Simulation summary

crystal; space group; case; method; result
monoclinic Co3Ni2Si10; C2/m, no. 12; +3% uniaxial strain along [010]; MACE-MPA-0 (machine-learned potential); volume 13.3 Å³/atom
AlInO3; R3c; -4.5% uniaxial strain along [11-20]; HSE06@PBE; calculated band gap 4.31 eV
rhombohedral LaFeCrO4; R3m, no. 160; on the lattice of LuFeCrO4; DFT-PBE; magnetic moment 1.07 μB/atom
tetragonal IrCu2; I4/mmm, no. 139; -; DFT (LDA); calculated band gap 0.00 eV